{"formula": "p(2×2) asymmetric-dimer reconstruction of clean Ge(100)", "case": "surface Ge atom (bonded to 4 Ge, and to Ru of the adsorbate; 1.9 Å below the adsorbate-free surface's top heavy atom) beside intact adsorbed Ru(EtCp)2, coverage 0.78 × 10¹⁴ cm⁻²", "xc": "HSE06 ΔSCF on r2SCAN+rVV10 geometries", "remark": "its lab check passed, but had no case like this; partly dissociated, with a bond stretched by over 18%; a 3p hole stands in for the 3d one", "Ge 3d5/2 BE (vs. E_vac of the adsorbate-free surface, one-point calibration to experiment) [eV]": 33.94, "Ge 3d5/2 binding energy shift relative to the substrate peak [eV]": 0.11}